At the PBEsol ΔSCF on r²SCAN+rVV10 geometries level, an I atom (bonded to 3 Mo of the surface; one of 4 alike) of reacted SiI4 (split into Si (on Mo) and 4 × I (on Mo)) on pristine Mo(110) (surface coverage 0.89 nm⁻²) (remark: not checked against measurements; other products may be lower) shows a core-level I 3d5/2 binding-energy shift (relative to I bonded to Si in gaseous SiI4, after adding the adsorbate-free surface's work function) of -1.66 eV.

At the HSE06 ΔSCF on r²SCAN+rVV10 geometries level, an I atom (in GeI2; bonded to Ge; one of 2 alike) of the adsorbed product of the step O-H* + O-GeI3* → (O)2GeI2* + HI (earlier: GeI4 binds at O-H and loses I as HI) on amorphous SiO2 surface at a coverage of 4.1 OH per nm² (surface coverage 0.69 nm⁻²) (remark: not checked against measurements; one small patch, and a learned potential made the glass; the surface is metastable, as it has a lower form; the product may have lower forms) shows a core-level I 3d5/2 binding-energy shift (relative to I bonded to Ge in gaseous GeI4) of 0.12 eV.

According to r²SCAN ΔSCF on r²SCAN+rVV10 geometries, an I atom (in I3Si; bonded to Si, and to Hf of the surface; one of 2 alike) of reacted SiI4 (split into I3Si (on Hf and O) and I (on Hf)) on pristine monoclinic HfO2(-111) (surface coverage 0.76 nm⁻²) (remark: not checked against measurements; other products may be lower) has a core-level I 3d5/2 binding-energy shift (relative to I bonded to Si in gaseous SiI4) of -0.55 eV, an initial-state part of the I 3d5/2 shift (relative to I bonded to Si in gaseous SiI4) of 0.44 eV and a final-state (screening) part of the I 3d5/2 shift (relative to I bonded to Si in gaseous SiI4) of -0.99 eV.

According to HSE06 ΔSCF on r²SCAN+rVV10 geometries, an I atom (bonded to Si, and to Si of the surface; one of 2 alike) of intact adsorbed SiH2I2 on bare β-Si3N4(0001) (coverage 0.67 per nm²) (remark: not checked against measurements; the surface is metastable, as it has a lower form; at best metastable, as a reacted form is lower) has a core-level I 3d5/2 binding-energy shift (relative to I bonded to Si in gaseous SiH2I2) of 0.41 eV.

According to HSE06 ΔSCF on r²SCAN+rVV10 geometries, an I atom (bonded to Si, and to Al of the surface) of intact adsorbed SiH2I2 on amorphous Al2O3 with 7.2 F per nm² (coverage 0.90 per nm²) (remark: not checked against measurements; one small patch, and a learned potential made the glass; the surface is metastable, as it has a lower form) has a core-level I 3d5/2 binding-energy shift (relative to I bonded to Si in gaseous SiH2I2) of 0.49 eV.